When niobium technetium silicide (Nb4Tc3Si) [P4mm, tetragonal] is calculated with r2SCAN, the magnetic moment is 0.00 μB per atom.
When niobium chromium germanide (NbCrGe) [P-62m, hexagonal] (without spin polarization) is calculated with r2SCAN, the shear modulus is 101 GPa and the Young's modulus is 262 GPa.